First-principles data

compound  symmetry  case  functional  remark  result
MnFe₄Pt₃Pd₄  Pmmm  -  HSE06  not the ground state  electronic density of states near the Fermi level (within about 0.4 eV) 0.331 states/eV per atom; spin polarisation in the vicinity of the Fermi level -31.25 %; largest on-site spin moment 4.253 μB
LiScPdGe  P-43m  -1.5% biaxial strain in the (111) plane  r²SCAN  -  electronic density of states near the Fermi level (within about 0.4 eV) 0.435 states/eV per atom; strain energy E_s 3.480 meV atom⁻¹; average of the two in-plane principal stresses (tension taken as positive) -2.339 GPa
Ag12CuAu  Cmmm  +0.5% uniaxial strain along [100]  r²SCAN  -  electronic density of states near the Fermi level (within about 0.4 eV) 0.252 states/eV per atom
Sc₃CoAg₂  Cmmm  -  HISS  -  electronic density of states near the Fermi level (within about 0.4 eV) 0.510 states/eV per atom